First-principles data

a (001)-oriented Hg₅In₂Te₈ surface [I-4m2] was studied in r2SCAN+rVV10, where its E_vac − E_VBM equals 5.33 eV.
The (132) surface of HgBe2Te3 [Pmn21] was studied in r2SCAN+rVV10, where its surface energy γ equals 0.39 J/m².
Within r2SCAN+rVV10, the (0001) surface of KLaTe2 [R-3m] is found to have a surface energy γ of 0.46 J/m².
Within r2SCAN+U, GeV₂O₆ [P4₂/mnm] is found to have a V/N of 9.6 Å³ per atom.
Within r2SCAN+U, FeInV₂O₈ [Pnnm] is found to have a mass density of 4.34 g/cc and an energy above the convex hull of competing phases of 10 meV atom⁻¹.
Mg₄SbTe₂I [I-42m] was studied in r2SCAN+rVV10, where its magnetic moment equals 0.00 μ_B/atom.
The (221) surface of Mo6ZnP [Pm-3] was studied in r²SCAN, where its surface energy γ equals 2.73 J/m².
B1 MgSe (carriers: both) was studied in HSE06 with spin-orbit coupling where it matters, at 300 K, where its conduction-band DOS effective mass from HSE06 equals 0.62 m0 and its valence-band DOS effective mass md* from HSE06 equals 1.48 m0.
a (001)-oriented Sr₃ONF surface [Pnma] was studied in r²SCAN, where its ionisation potential from a semi-local functional equals 2.68 eV and its depth of the conduction band minimum below the vacuum level in semilocal DFT equals 0.49 eV.
a (132)-oriented ScHf₈TiN₁₂ surface [C2/m] was studied in r²SCAN, where its work function Φ equals 2.61 eV.
The (100) surface of Cu3BS3 [Pnma] was studied in r2SCAN+rVV10, where its surface energy γ equals 0.59 J/m².
Within G0W0@r2SCAN, MgBeI4 [I222] (start: r²SCAN) is found to have a lowest direct r2SCAN+G0W0 bandgap of 6.18 eV and an offset of the smallest direct gap above the band gap in G0W0 starting from r2SCAN of 0.00 eV.